First-principles data

- IrIn2 (Fddd), -2.25% uniaxial strain along [100]: PBEsol density of states within about 0.4 eV of the Fermi energy 0.516 states/eV per atom, E(ε) − E(0) 4.582 meV per atom, uniaxial stress (tension positive) -3.261 GPa
- TaW3Se8 (P-6m2), -1% uniaxial strain along [11-20]: r²SCAN+D3(BJ) density of states within about 0.4 eV of the Fermi energy 0.202 states/eV per atom, E(ε) − E(0) 1.241 meV per atom, uniaxial stress (tension positive) -1.863 GPa
- Pt4NiAg (P4/mmm), magnetic moments reversed on every other (110) plane: r2SCAN (remark: doubtful: differences from other cells or methods may come from unequal k-meshes, smearings or other settings) density of states within about 0.4 eV of the Fermi energy 0.957 states/eV per atom
- V5Rh6Ni (Immm), -2% uniaxial deformation along [100]: r2SCAN density of states within about 0.4 eV of the Fermi energy 0.930 states/eV per atom, E(ε) − E(0) 2.868 meV per atom, uniaxial stress (tension positive) -3.302 GPa
- NbS2 (P63/mmc): LDA density of states within about 0.4 eV of the Fermi energy 0.589 states/eV per atom
- Fe3B (Pnma), +0.5% uniaxial deformation along [001]: r2SCAN density of states within about 0.4 eV of the Fermi energy 0.557 states/eV per atom, degree of spin polarisation around EF -45.93 %, maximum spin magnetic moment on a single atom 2.574 Bohr magnetons
- Ni5Co2Cu4 (Cm): PBEsol density of states within about 0.4 eV of the Fermi energy 1.132 states/eV per atom, degree of spin polarisation around EF -62.36 %, maximum spin magnetic moment on a single atom 1.718 Bohr magnetons
- WO2 (Pbcn), with the lattice vectors of TiO2: PBEsol density of states within about 0.4 eV of the Fermi energy 0.346 states/eV per atom
- CoPtIr2Ge2Si6 (Pm), -3% isotropic strain within the (001) plane: LDA density of states within about 0.4 eV of the Fermi energy 0.298 states/eV per atom
- UPd2Sn2 (I4/mmm): r2SCAN density of states within about 0.4 eV of the Fermi energy 0.851 states/eV per atom, maximum spin magnetic moment on a single atom 2.813 Bohr magnetons
- W5Ge3 (I4/mcm), -2% biaxial strain in the (001) plane: PBEsol density of states within about 0.4 eV of the Fermi energy 0.642 states/eV per atom, E(ε) − E(0) 18.14 meV per atom, average in-plane stress (tensile positive) -9.375 GPa
- MnPd (P4/mmm), +0.75% uniaxial deformation along [001]: optB86b-vdW density of states within about 0.4 eV of the Fermi energy 0.545 states/eV per atom, maximum spin magnetic moment on a single atom 3.648 Bohr magnetons, E(ε) − E(0) 0.248 meV per atom, uniaxial stress (tension positive) 0.835 GPa [observed: unstrained MnPd (CuAuI type, P4/mmm): ordered moment 4.4 μB (for Mn, 298 K, neutron diffraction)]
- Nb3Co8Pt (P3m1), under 9 GPa pressure: r2SCAN density of states within about 0.4 eV of the Fermi energy 1.099 states/eV per atom, degree of spin polarisation around EF -27.42 %, maximum spin magnetic moment on a single atom 1.678 Bohr magnetons
- Cu2ZnSnS3Se (Cc), +3% biaxial (001) strain at constant perpendicular cell length: SG4 density of states within about 0.4 eV of the Fermi energy 0.334 states/eV per atom, E(ε) − E(0) 16.03 meV per atom, average in-plane stress (tensile positive) 4.089 GPa
- Ga4Al2N3AsP2 (R3), +1.6% isotropic strain within the (0001) plane: r2SCAN density of states within about 0.4 eV of the Fermi energy 0.064 states/eV per atom, E(ε) − E(0) 5.854 meV per atom, average in-plane stress (tensile positive) 3.719 GPa
- Co5CuTi6 (Cmmm), -2% isotropic strain within the (100) plane: PBEsol density of states within about 0.4 eV of the Fermi energy 1.143 states/eV per atom, degree of spin polarisation around EF 7.33 %, maximum spin magnetic moment on a single atom 0.591 Bohr magnetons, E(ε) − E(0) 8.376 meV per atom, average in-plane stress (tensile positive) -4.700 GPa